Computed values

crystal	space group	system	functional	result	measured
tetragonal CoNiCu	I4mm, No. 107	-	PBEsol	energy of formation 0.1 eV per atom	-
WO2Br2	Pmma	sheet, 1 layer	HSE06@PBE	ionization potential 7.5 eV	-
monoclinic Ge3Si3P4As2	Cm, No. 8	two-dimensional crystal, 1 layer	SevenNet-0+D3(BJ) (machine-learned potential)	cleavage energy 0.4 J/m²	-
PbFCl-type BaFCl	-	-	r²SCAN	lattice constant a 4.400 Å; lattice constant c 7.228 Å; density 4.551 g/cm³; mean distance to the nearest neighbour 2.839 Å; shortest distance between two atoms 2.649 Å	a = 4.39, c = 7.23 Å (E0_1 type), density 4.51 g/cm³ (tetragonal, 291 K)